With DFT (LDA), we obtain for Y replacing Ca in beta-CaB$_2$H$_8$ [P4$_2$/m] (substitution level 1/4) (remark: doubtful: it includes the strain energy of another functional's geometry) a ΔE$_{sub}$ of 1.37 eV.
With r2SCAN+D3(BJ)-ATM, we obtain for Tl substituting for Sn (next to 2 Ge, 1 Si and 1 Sn) in Sn3Ge3Si2 [Pm] (1 in 12) a ΔE$_{sub}$ of 1.10 eV.
Calculations on Ge substituting for Al in MoAl [Fd-3m] (1 in 16) with PET-OMat-S (machine-learned potential) yield a ΔE$_{sub}$ of 1.10 eV.
Calculations on Pb replacing Ga in tetragonal KGaPo$_2$ [I4/mcm] (substitution level 1/8) with r2SCAN+rVV10 yield a ΔE$_{sub}$ of 0.52 eV.
With DFT-r2SCAN, we obtain for Pd replacing Rh in tetragonal YbRh$_2$Si$_2$ (ytterbium dirhodium disilicide) [I4/mmm] (substitution level 1/10) a ΔE$_{sub}$ of 0.73 eV.
Calculations on Sn replacing Al in triclinic Ba$_2$CaAl$_2$As$_4$ [P-1] (substitution level 1/8) with MACE-MPA-0+D3(BJ) (machine-learned potential) yield a ΔE$_{sub}$ of 1.02 eV.
Calculations on Be replacing Mg in orthorhombic magnesium silicon nitride [Pna2$_1$] (substitution level 1/8) with DFT-r2SCAN (remark: doubtful: the cell isn't fully relaxed) yield a ΔE$_{sub}$ of 0.61 eV.
Calculations on Lu substituting for Sc (14-fold site) in Sc3Rh4Zn [R-3m] (1 in 12) with DFT-PBEsol yield a ΔE$_{sub}$ of 0.34 eV.